Computed values

With DFT-PBEsol, we obtain for Co substituting for Ru (site 2 of 2) in NbRu3 (space group I4/mmm) (1 in 24) a density of states within about 0.4 eV of the Fermi energy of 1.056 states/eV per atom.
Calculations on AlS (space group Fm-3m) with vdW-DF-cx yield a density of states within about 0.4 eV of the Fermi energy of 0.381 states/eV per atom.
Calculations on a neutral nickel antisite on the tungsten site in tetragonal WRu2Ni (space group P4/mmm) (32-atom cell) with EV93 yield a density of states within about 0.4 eV of the Fermi energy of 0.876 states/eV per atom.
Calculations on the neutral strontium vacancy in tetragonal Sr2AuZn4Sn3 (space group P-4m2) (30-atom cell) with DFT-HSE06 yield a density of states within about 0.4 eV of the Fermi energy of 0.298 states/eV per atom.
With DFT-r2SCAN, we obtain for tin substituting for cobalt in C15 TiCo2 (space group Fd-3m) (1 in 16) a density of states within about 0.4 eV of the Fermi energy of 1.324 states/eV per atom.
Calculations on calcium substituting for lithium in triclinic LiO8 (space group P-1) (1 in 4) with DFT (LDA) (remark: doubtful: a missing or small moment may come from starting with too little spin, or none) yield a density of states within about 0.4 eV of the Fermi energy of 0.360 states/eV per atom.
With rev-vdW-DF2, we obtain for tetragonal W4C3 (space group I4/mmm) a density of states within about 0.4 eV of the Fermi energy of 0.395 states/eV per atom.
With DFT-HSE06, we obtain for the neutral nitrogen vacancy (site 2 of 5) in orthorhombic TaMo4N5 (space group Amm2) (50-atom cell) a density of states within about 0.4 eV of the Fermi energy of 0.389 states/eV per atom.
With optPBE-vdW, we obtain for tetragonal Cr2Fe4AlGa (space group P-4m2) (remark: doubtful) a density of states within about 0.4 eV of the Fermi energy of 0.921 states/eV per atom, a spin polarisation near the Fermi level of -15.03 % and a highest spin magnetic moment among all atomic sites of 2.372 μB.
Calculations on TaWMoP3 (space group R3) with DFT (LDA) yield a density of states within about 0.4 eV of the Fermi energy of 0.453 states/eV per atom.
Calculations on a neutral He interstitial in Ca5Ga2Al (space group Fmmm) (32-atom cell) with r2SCAN+SOC yield a density of states within about 0.4 eV of the Fermi energy of 0.697 states/eV per atom.
With optB88-vdW, we obtain for a neutral platinum antisite on the silver site in tetragonal Zr4PtAg (space group P4/mmm) (24-atom cell) a density of states within about 0.4 eV of the Fermi energy of 0.690 states/eV per atom.